Simulation summary

Within DFT-PBEsol, RuMn3N (space group P-4m2) (remark: the magnetic order is undecided) is found to have a largest atomic magnetic moment of 1.68 Bohr magnetons, a μ_0M_s of 0.00 T, an abs(P(E_F)) of 0.00 % and an energy advantage of parallel spin alignment over the best alternative arrangement of -69 meV per magnetic atom. Within r2SCAN+U, cobalt(III) fluoride (CoF3) (space group C2/c) is found to have a largest atomic magnetic moment of 3.11 Bohr magnetons, a μ_0M_s of 0.00 T and an energy advantage of parallel spin alignment over the best alternative arrangement of -130 meV per magnetic atom. Experiment gives CoF3 (R-3c) an ordered moment of 4.4 μB (for Co, 4.2 K). Within r2SCAN+U+rVV10, FeRhO2(SO4) (space group C222) is found to have a largest atomic magnetic moment of 3.94 Bohr magnetons, a μ_0M_s of 0.00 T and an energy advantage of parallel spin alignment over the best alternative arrangement of -92 meV per magnetic atom. Within DFT-r2SCAN, Fe3NS2 (space group I-4m2) (remark: the magnetic order is undecided) is found to have a largest atomic magnetic moment of 3.14 Bohr magnetons, a μ_0M_s of 0.00 T and an abs(P(E_F)) of 0.00 %. Cu3CrW2 (space group P63/mmc) was studied in DFT-r2SCAN, where its largest atomic magnetic moment equals 2.26 Bohr magnetons, its μ_0M_s equals 0.00 T, its abs(P(E_F)) equals 0.00 % and its energy advantage of parallel spin alignment over the best alternative arrangement equals -45 meV per magnetic atom. Within DFT-r2SCAN, CaMgMnN2 (space group P-3m1) is found to have a largest atomic magnetic moment of 3.46 Bohr magnetons and a μ_0M_s of 0.00 T. Within DFT-r2SCAN, MnNb3C (space group P4/nmm) is found to have a largest atomic magnetic moment of 3.40 Bohr magnetons, a μ_0M_s of 0.00 T, an abs(P(E_F)) of 0.00 % and an energy advantage of parallel spin alignment over the best alternative arrangement of -52 meV per magnetic atom. Within DFT-r2SCAN, Au2VN (space group Imm2) is found to have a largest atomic magnetic moment of 0.76 Bohr magnetons, a μ_0M_s of 0.00 T, an abs(P(E_F)) of 0.00 % and an energy advantage of parallel spin alignment over the best alternative arrangement of -43 meV per magnetic atom. TiNiSiO5 (space group P1) was studied in r2SCAN+U, where its largest atomic magnetic moment equals 1.69 Bohr magnetons, its μ_0M_s equals 0.00 T and its energy advantage of parallel spin alignment over the best alternative arrangement equals -2 meV per magnetic atom. Within DFT-r2SCAN, Sn8Ir6Fe4Ta7Ti (space group P-4m2) is found to have a largest atomic magnetic moment of 2.00 Bohr magnetons, a μ_0M_s of 0.00 T and an abs(P(E_F)) of 0.00 %. Within DFT-r2SCAN, MoW2N5 (space group P63/mmc) (remark: the magnetic order is undecided) is found to have a largest atomic magnetic moment of 0.43 Bohr magnetons, a μ_0M_s of 0.00 T and an abs(P(E_F)) of 0.00 %. Within DFT-r2SCAN, Ni3FeGe4 (space group R3) is found to have a largest atomic magnetic moment of 1.88 Bohr magnetons, a μ_0M_s of 0.00 T, an abs(P(E_F)) of 0.00 % and an energy advantage of parallel spin alignment over the best alternative arrangement of -7 meV per magnetic atom. CuMnBaAsTe (space group P4/nmm) was studied in r2SCAN+rVV10, where its largest atomic magnetic moment equals 3.94 Bohr magnetons, its μ_0M_s equals 0.00 T and its energy advantage of parallel spin alignment over the best alternative arrangement equals -431 meV per magnetic atom. Cu2ZnO4 (space group Fd-3m) was studied in DFT-HSE06, where its largest atomic magnetic moment equals 1.11 Bohr magnetons, its μ_0M_s equals 0.66 T and its energy advantage of parallel spin alignment over the best alternative arrangement equals 17 meV per magnetic atom. Within DFT-r2SCAN, FeCoNiCuSr2N4 (space group Pccm) is found to have a largest atomic magnetic moment of 2.93 Bohr magnetons, a μ_0M_s of 0.00 T, an abs(P(E_F)) of 0.00 % and an energy advantage of parallel spin alignment over the best alternative arrangement of -229 meV per magnetic atom. NiAgPS4 (space group Pna21) was studied in r2SCAN+rVV10, where its largest atomic magnetic moment equals 1.30 Bohr magnetons, its μ_0M_s equals 0.00 T and its energy advantage of parallel spin alignment over the best alternative arrangement equals -19 meV per magnetic atom. Li3O2 (space group P63/mmc) was studied in DFT-r2SCAN (remark: the magnetic order is undecided), where its largest atomic magnetic moment equals 0.46 Bohr magnetons, its μ_0M_s equals 0.25 T, its abs(P(E_F)) equals 100 % and its energy advantage of parallel spin alignment over the best alternative arrangement equals 3 meV per magnetic atom. Within r2SCAN+rVV10, Sc2Ni2Te5 (space group R-3m) is found to have a largest atomic magnetic moment of 0.50 Bohr magnetons, a μ_0M_s of 0.00 T, an abs(P(E_F)) of 0.00 % and an energy advantage of parallel spin alignment over the best alternative arrangement of -7 meV per magnetic atom. WMn2B4 (space group Imm2) was studied in DFT-r2SCAN, where its largest atomic magnetic moment equals 2.84 Bohr magnetons, its μ_0M_s equals 0.99 T, its abs(P(E_F)) equals 15 % and its energy advantage of parallel spin alignment over the best alternative arrangement equals 21 meV per magnetic atom. WTa2O7 (space group C2/c) was studied in r2SCAN+rVV10 (remark: the magnetic order is undecided), where its largest atomic magnetic moment equals 0.90 Bohr magnetons, its μ_0M_s equals 0.20 T, its abs(P(E_F)) equals 100 % and its energy advantage of parallel spin alignment over the best alternative arrangement equals 0.0 meV per magnetic atom. Within DFT (LDA), Bi3RhCo (space group Cmmm) is found to have a largest atomic magnetic moment of 0.68 Bohr magnetons, a μ_0M_s of 0.00 T, an abs(P(E_F)) of 0.00 % and an energy advantage of parallel spin alignment over the best alternative arrangement of -5 meV per magnetic atom. Sr5BaAs3 (space group Cmmm) was studied in DFT-r2SCAN, where its largest atomic magnetic moment equals 0.09 Bohr magnetons, its μ_0M_s equals 0.00 T and its abs(P(E_F)) equals 0.00 %. Within DFT-PBEsol, Cr5NaC9Se8 (space group C2/m) is found to have a largest atomic magnetic moment of 2.60 Bohr magnetons, a μ_0M_s of 0.00 T, an abs(P(E_F)) of 0.00 % and an energy advantage of parallel spin alignment over the best alternative arrangement of -45 meV per magnetic atom. Within DFT-r2SCAN, Al5Fe6Ge (space group P2/m) is found to have a largest atomic magnetic moment of 2.46 Bohr magnetons, a μ_0M_s of 0.00 T and an abs(P(E_F)) of 0.00 %.